First-principles data

According to BLYP, Pt5Ni3 (#65) (nonmagnetic calculation) has a calculated VBM–CBM gap of 0.00 eV. According to r2SCAN, CaGaF5 (#12) has a calculated VBM–CBM gap of 6.90 eV. At the HSE06 level, TaPt4SSe9 (#156) shows a calculated VBM–CBM gap of 0.00 eV. At the LDA level, magnesium hexafluorozirconate (#123) ((001) in-plane biaxial strain of +1.6%) shows a calculated VBM–CBM gap of 0.00 eV. At the PBEsol+DMFT level, rutile chromium dioxide (#136) (remark: not the ground state) shows a calculated VBM–CBM gap of 0.00 eV. According to HSE06, TaCo5Zn4 (#123) (fixed TaPd5Zn4 cell) has a calculated VBM–CBM gap of 0.00 eV. At the HSE06 level, AgHg2GaTe4 (I-4) shows a calculated VBM–CBM gap of 0.46 eV. At the TM level, InZnI3 (C2/m) shows a calculated VBM–CBM gap of 2.66 eV. According to SCAN, K5CuAs2 (#166) has a calculated VBM–CBM gap of 1.04 eV. At the TM level, L21 MnCo2Sn ((111) in-plane biaxial strain of +1.5%) shows a calculated VBM–CBM gap of 0.00 eV. At the SOGGA level, AgCuZnGeTe4 (#82) ((001) in-plane biaxial strain of -2%) shows a calculated VBM–CBM gap of 0.00 eV. According to PBEsol+DMFT, WFe3Si2 (P4/mmm) (at 12 GPa) has a calculated VBM–CBM gap of 0.00 eV. According to HSEsol, ordered CoGa0.75Al0.25 (#166) (under 4.5 GPa) has a calculated VBM–CBM gap of 0.00 eV. At the TM level, LiMgLa2Ir2Si4 (#21) shows a calculated VBM–CBM gap of 0.00 eV. At the HSE06 level, Ga2Al2B3As7 (#160) (under 10 GPa) shows a calculated VBM–CBM gap of 0.92 eV. According to PBEsol, Y4ZnPdAu2Al8 (#8) ([001] axis strained uniaxially by -3%) has a calculated VBM–CBM gap of 0.00 eV.